VTaNb [Imma]
functional: PBEsol
minimum optical phonon frequency ω_min at the Γ point (imaginary modes negative): 93.86 cm-1